When an isolated slab with 8 metal-atom layers built from bulk ferroelectric Pca21 ZrO2 in the (011) orientation (polarization along c, 1 F⁻ adsorbed on the positive surface and 1 H⁺ on the negative surface per 38 Å² cell) is calculated with r2SCAN+rVV10 (remark: not checked against measurements), the average cation Bader charge in cation layer 7 (counted from the positive polar surface) is 2.69 e and the average cation Bader charge in cation layer 8 (counted from the positive polar surface) is 2.62 e.